Computed values

Q: What does G0W0@ωB97X-D3(BJ)//ωB97X-D3(BJ) give for gaseous GeMe2(OH)2 (name: dihydroxydimethylgermane) (remark: not checked against measurements)?
A: The ionization energy of occupied level 10, counted from the highest, degenerate levels grouped is 22.6 eV, the ionization energy of occupied level 11, counted from the highest, degenerate levels grouped is 23.1 eV and the ionization energy of occupied level 12, counted from the highest, degenerate levels grouped is 30.5 eV.

Q: What does G0W0@ωB97X-D3(BJ)//ωB97X-D3(BJ) give for gaseous PCl2(SMe) (name: dichloro(methanethiolato)phosphine) (remark: not checked against measurements)?
A: The ionization energy of occupied level 10, counted from the highest, degenerate levels grouped is 21.8 eV, the ionization energy of occupied level 11, counted from the highest, degenerate levels grouped is 24.8 eV, the ionization energy of occupied level 12, counted from the highest, degenerate levels grouped is 25.3 eV and the ionization energy of occupied level 13, counted from the highest, degenerate levels grouped is 26.8 eV.

Task: estimate the G0W0@ωB97X-D3(BJ)//ωB97X-D3(BJ) result for gaseous SeH(NMe2) (name: (dimethylamido)hydridoselenium) (remark: not checked against measurements).
Answer: ionization energy of occupied level 10, counted from the highest, degenerate levels grouped 22.7 eV, ionization energy of occupied level 11, counted from the highest, degenerate levels grouped 23.2 eV and ionization energy of occupied level 12, counted from the highest, degenerate levels grouped 28.4 eV